DFT results

With LDA, we obtain for C7Sn in P-43m, cubic (remark: doubtful: it includes the strain energy of another functional's geometry) a ΔE_mix vs. Fd-3m Sn and Fd-3m C of 1296 meV per atom.